At the r2SCAN meta-GGA level, CuSnBiTe (R3m, No. 160) shows a mean atomic volume of 31.4 A^3/atom.
According to DFT (PBEsol), InGa2SbAs2 (Cm) (remark: without LO-TO splitting) has a top zone-centre optical mode of 256 cm⁻¹.
According to r2SCAN meta-GGA, quaternary Heusler CrFeCoGa (remark: doubtful: the cells may be in different spin or electronic states, so their differences needn't come from the stated change) has a mean atomic volume of 11.7 A^3/atom.
Experiment gives unstrained ZrSe3 (ZrSe3 type, P21/m) an optical gap of 1.25 eV. At the rVV10 level, ZrSe<sub>3</sub> (zirconium triselenide) (P2<sub>1</sub>/m, No. 11) (uniaxial strain ε = +2% along [010]) shows a computed band gap E<sub>g</sub> of 0.29 eV.
At the HSE06 hybrid DFT level, Cd4Zn3Se7 (R3m) shows a computed band gap E<sub>g</sub> of 1.62 eV.
According to DD-PBE0, CH<sub>2</sub>ClF (R-31) (P2<sub>1</sub>, No. 4) has a computed band gap E<sub>g</sub> of 10.87 eV.
According to PET-OMat-S (machine-learned potential), Li2O (P42/mnm) (-3.6% biaxial strain in the (110) plane, other dimensions held) has a ΔE vs. the undeformed cell of 17.07 meV per atom and an average in-plane normal stress (+ tensile, − compressive) of -8.621 GPa.
According to evGW@r²SCAN, ScBiSbInO<sub>6</sub> (R3, No. 146) (under 2 GPa pressure) has a computed band gap E<sub>g</sub> of 4.59 eV.
According to r2SCAN meta-GGA, Ir4CuAl3 (P4/mmm) has a phonon contribution to the basal-plane electrical resistivity at room temperature of 5.792 uOhm cm, a c-axis ρ<sub>e</sub>-ph at room temperature of 12.77 uOhm cm, an electron-phonon coupling parameter of 0.248 and an electron mean free path (EMFP) at room temperature of 30.99 nm.
According to HSE06 hybrid DFT, ordered In<sub>0.5</sub>Al<sub>0.5</sub>Se (P-1, No. 2) has a direction-averaged hole mass m<sub>h</sub> (harmonic mean) of 0.380 mₑ.
At the r²SCAN+SOC level, PtCu<sub>3</sub> (C2/m, No. 12) shows a density of states within about 0.2 eV of the Fermi energy of 0.362 states/eV per atom and an average Fermi velocity of 6.429 10⁵ m/s.
At the DFT (PBEsol) level, Li2Be2PSb (P4mm) shows an enthalpy of formation of -0.37 eV/atom.